r2SCAN meta-GGA run on Sr5InGa4 [P4/mmm, tetragonal] finished: shear modulus = 25.2 GPa, Young's modulus = 58.5 GPa, Poisson ratio = 0.16, density = 4.56 g/cm³, hydrostatic bulk modulus = 28.6 GPa, universal anisotropy index = 0.25
r2SCAN+rVV10 run on SrCaY2Te4 [P2/m, monoclinic] finished: unscreened plasma energy of free electrons = 3.93 eV, least unscreened plasma energy over polarisations = 3.22 eV, lowest plasmon = 1.62 eV, width of clear window above plasmon = 0.11 eV, sunlight absorbed by an opaque piece = 63 %, daylight through a 10 nm film = 82 %
r2SCAN+U run on MnTaO3F [P-1, triclinic] finished: net magnetic moment = 0.00 μB per atom
r2SCAN meta-GGA run on AcZnAsO [P4/nmm, tetragonal] finished: formation energy = -2.07 eV per atom
r2SCAN meta-GGA run on ZrNbNiP [P2_1/m, monoclinic] finished: mean Bader charge (Zr) = 1.49 e, mean Bader charge (Nb) = 1.03 e, mean Bader charge (Ni) = -1.02 e, mean Bader charge (P) = -1.49 e
r2SCAN+U run on Ge2MoO6 [C2/c] finished: mean spins with what they induce (Mo) = 2 μB
r2SCAN+rVV10 run on Rb2(SH)I [P2_1/m, monoclinic] finished: nearest neighbours (H–S) = 1.35 Å, nearest neighbours (Rb–S) = 3.37 Å, nearest neighbours (Rb–I) = 3.55 Å
r2SCAN meta-GGA run on LiTi2(AsO4)3 [R-3c, rhombohedral] finished: energy above hull = 0.0 meV/atom, cohesive energy = 5.08 eV/atom, density = 3.58 g/cm³